Q: What does r2SCAN meta-GGA give for Ca replacing Mg (Ca_Mg) in V₂MgO₄ (I4₁/amd) (1 in every 4 substituted) (remark: not the ground state; doubtful)?
A: The substitution energy is -0.21 eV.